[optB88-vdW] luzonite Cu₃AsS₄, lattice parameters set to Cu₃SbS₄ values: N(E) within ~0.2 eV of EF = 0.274 states/eV per atom
[revTPSS] trigonal InAl₂P₂Sb (space group P3m1, No. 156), lattice parameters set to InAl₂P₂As values: N(E) within ~0.2 eV of EF = 0.162 states/eV per atom
[RPBE+D3] tetragonal lithium tin phosphide (LiSnP) (space group P4/nmm, No. 129): N(E) within ~0.2 eV of EF = 0.447 states/eV per atom
[revPBE] rock-salt zinc monoselenide: N(E) within ~0.2 eV of EF = 0.261 states/eV per atom, Fermi velocity averaged over the Fermi surface = 4.894 10⁵ m/s